With DFT-r2SCAN, we obtain for the Σ21 (111) twist grain boundary in fcc Cu a closest Cu-Cu approach of 2.34 angstrom.

With r2SCAN+rVV10, we obtain for S vacancy filled by OH in a freestanding 2H-MoS$_{2}$ monolayer (remark: not checked against measurements) a formation energy when neutral (from O2 gas, H2 gas and α-S) of -0.43 eV.

With r2SCAN+rVV10, we obtain for an Y$_{\mathrm{Mo}}$ center in 2H-molybdenum diselenide (remark: this charge state isn't settled) a Bader charge on Y for defect charge state q = 0 of 1.71 e and a Bader charge on Y for defect charge state q = -1 of 1.70 e.

With HSE06-D3//r2SCAN+rVV10, we obtain for HF adsorbed on the clean NiO(100) surface (undissociated, 0.73 molecules/nm²) (remark: not checked against measurements; no Hubbard U; at best metastable, as a reacted form is lower in r2SCAN+rVV10) an electronic adsorption energy ΔE$_{ads}$, exothermic negative of -0.63 eV.